Simulation summary

delta′-dititanium nitride, (110) plane strained biaxially by +2.25%, remaining dimensions unchanged by PET-OMAD-S (machine-learned potential) => strain energy Es 14.30 meV atom⁻¹, direction-averaged in-plane stress σip (positive for tension) 7.879 GPa
Ba₂BiO₆Ta (R-3), [1-100], [0001] shear strain component = +2.4% by CHGNet 0.3.0 (machine-learned potential) => strain energy Es 0.185 meV atom⁻¹, tangential stress 0.557 GPa
Ba2ZnBi2 (Ibam), +2.4% uniaxial strain along [010] by DFT (PBEsol) => strain energy Es 3.543 meV atom⁻¹, uniaxial stress σ (positive in tension) 1.316 GPa
kesterite-type CZTSe, (110) plane strained biaxially by +2.25%, remaining dimensions unchanged by DFT (PBEsol) => strain energy Es 10.01 meV atom⁻¹, direction-averaged in-plane stress σip (positive for tension) 3.083 GPa
Bi2Se (P-3m1), +2.25% shear strain between [11-20] and [1-100] by PET-OMat-S+D3(BJ) (machine-learned potential) => strain energy Es 0.744 meV atom⁻¹, tangential stress 0.356 GPa
InGeTe3 (R-3), -3% biaxial strain in the (0001) plane by r2SCAN+D3(BJ) => strain energy Es 18.74 meV atom⁻¹, direction-averaged in-plane stress σip (positive for tension) -3.249 GPa
CuLu₃O₆ (P-1), +3% uniaxial deformation along [010] by DFT (PBEsol) => strain energy Es 9.428 meV atom⁻¹, uniaxial stress σ (positive in tension) 8.538 GPa
C₃La₂Mo₂ (C2/m), biaxially strained by +1.5% in the (100) plane by DFT (PBEsol) => strain energy Es 3.552 meV atom⁻¹, direction-averaged in-plane stress σip (positive for tension) 2.432 GPa
Ge₄Hf₃Pd₄Zr (Pm), (001) plane strained biaxially by +1%, remaining dimensions unchanged by DFT (r2SCAN) => strain energy Es 3.807 meV atom⁻¹, direction-averaged in-plane stress σip (positive for tension) 3.529 GPa
Sb₄Te₃ (R-3m), biaxially strained by -1.5% in the (0001) plane by rev-vdW-DF2 => strain energy Es 3.305 meV atom⁻¹, direction-averaged in-plane stress σip (positive for tension) -1.092 GPa
Ag₃CuLaSi₂ (Amm2), biaxially strained by +3% in the (001) plane by DFT (PBEsol) (remark: doubtful) => strain energy Es 10.35 meV atom⁻¹
AgAs₂In₃Te₂ (P-4m2), [001], [100] shear strain component = +1.5% by PET-OMat-S (machine-learned potential) => strain energy Es 0.545 meV atom⁻¹, tangential stress 0.359 GPa
DyGa₃InTi₂ (Fmm2), [001], [010] shear strain component = +3.6% by DFT (PBEsol) (remark: doubtful: the cells may be in different spin or electronic states, so their differences needn't come from the stated change) => strain energy Es 1.063 meV atom⁻¹
Cu3Au-type Cu₃Pt, biaxially strained by +2% in the (110) plane by PET-MAD-S 1.6 (machine-learned potential) => strain energy Es 9.434 meV atom⁻¹, direction-averaged in-plane stress σip (positive for tension) 5.948 GPa
Ca₃OSi (Imma), +2% uniaxial deformation along [100] by MACE-MPA-0+D3(BJ) (machine-learned potential) => strain energy Es 2.785 meV atom⁻¹, uniaxial stress σ (positive in tension) 2.114 GPa
As₄Ga₃In₃P₂ (P3m1), biaxially strained by +0.8% in the (11-20) plane by SG4 => strain energy Es 1.013 meV atom⁻¹, direction-averaged in-plane stress σip (positive for tension) 0.889 GPa
trigonal potassium hexafluorogermanate, (0001) plane strained biaxially by +2.4%, remaining dimensions unchanged by DFT (PBEsol) => strain energy Es 2.354 meV atom⁻¹, direction-averaged in-plane stress σip (positive for tension) 1.717 GPa
B2 AlPd, biaxially strained by +0.8% in the (001) plane by hybrid DFT (HSE06) (remark: doubtful: the k-mesh, or the interpolation on it, may be too coarse) => strain energy Es 1.306 meV atom⁻¹, direction-averaged in-plane stress σip (positive for tension) 1.721 GPa
Be2Zn2STe3 (R3m), +1.12% shear strain between [11-20] and [0001] by DFT (r2SCAN) => strain energy Es 0.276 meV atom⁻¹, tangential stress 0.339 GPa
pyrochlore indium germanate, uniaxially strained by +2.4% along [110], zero transverse strain by DFT (r2SCAN) => strain energy Es 5.585 meV atom⁻¹, uniaxial stress σ (positive in tension) 7.497 GPa
CIn₅N₄ (I4/m), biaxially strained by +2.25% in the (110) plane by CHGNet 0.3.0 (machine-learned potential) => strain energy Es 5.540 meV atom⁻¹, direction-averaged in-plane stress σip (positive for tension) 2.889 GPa
K₂PbCl₄ (potassium tetrachloroplumbate(II)) (C2/m), biaxially strained by -0.8% in the (001) plane by DFT (PBEsol) => strain energy Es 0.586 meV atom⁻¹, direction-averaged in-plane stress σip (positive for tension) -0.220 GPa
Mo3Te4 (R-3), +1.6% biaxial strain in the (11-20) plane, other dimensions held by hybrid DFT (HSE06) => strain energy Es 3.283 meV atom⁻¹, direction-averaged in-plane stress σip (positive for tension) 1.208 GPa
Ge₂Pd₅Sr (Immm), biaxially strained by +2.4% in the (001) plane by PET-OMat-S (machine-learned potential) => strain energy Es 9.963 meV atom⁻¹, direction-averaged in-plane stress σip (positive for tension) 3.587 GPa